| Compound | System | Method | Remark | Result |
|---|---|---|---|---|
| α-cristobalite SiO2(101) with 4.9 single silanols per nm² | band of the antisymmetric C-H stretch of CH2 bonded to two C (one mode per cell) at the reacting site before the step O-Ru(EtCp)* + N2H4 → O-Ru(NHNH2)* + EtCpH (earlier: Ru(EtCp)(dmpd) binds at O-H and loses dmpd as Hdmpd; dmpd = 2,4-dimethylpentadienyl), 1.6 nm² cell | r2SCAN+rVV10 | not checked against measurements | IIR per cell (E ⊥ surface) 3.9 km/mol |
| hydroxylated m-HfO2(-111) surface (OH coverage: 2.3 nm⁻² terminal, 2.3 nm⁻² bridging) | band of the Hf-O stretch of OH bonded to Hf and Zn (one mode per cell) at the reacting site after the step O-H* + ZnEt2 → O-ZnEt* + C2H6, in-plane cell area of 1.3 nm² | r2SCAN+rVV10 | not checked against measurements; the product may have lower forms | IIR per cell (E ⊥ surface) 17 km/mol |
| bare silicon (001) surface with a 2×1 reconstruction | band of the wag of AsH2 bonded to Si (one mode per cell) at the reacting site after the step AsH3(g) → AsH2* + H* (at the two atoms of one dimer (bare Si and bare Sn)), in-plane cell area of 2.4 nm² | PBEsol | not checked against measurements; the product may have lower forms; rough, from few k-points | infrared band strength per cell, summed over the two in-plane axes 61 km/mol |
| (0001) surface of β-Si3N4 bearing 6.0 NH2 and 6.0 NH per square nanometer | band of the rock of NH2 bonded to Si (the 2nd highest in wavenumber of 3 such; one mode per cell) at the reacting site after the step N-H* + Hf(NMe2)4 → N-Hf(NMe2)3* + HNMe2, in-plane cell area of 1.5 nm² | r2SCAN+rVV10 | not checked against measurements; the product may have lower forms | IIR per cell (E ⊥ surface) 8.5 km/mol |
| bare Ru(0001) | band of the in-plane vibration of H bonded to three Ru (the lower in wavenumber of 2 such; one mode per cell) at the reacting site before the step SiH3* → SiH2* + H* (earlier: SiH4 dissociates at its bond to H), 1.0 nm² cell | PBEsol | not checked against measurements; other bonds also changed, which the equation doesn't show | IIR per cell (E ⊥ surface) 0.0 km/mol |
| Mo(110) with no preadsorbed species | band of the antisymmetric C-H stretch of CH3 bonded to N (2 modes per cell) at the reacting site before the step NMe2* → NMe* + CH3* (earlier: NMe2 is adsorbed alone), in-plane cell area of 1.1 nm² | r2SCAN+rVV10 | not checked against measurements | IIR per cell (E ⊥ surface) 2.0 km/mol |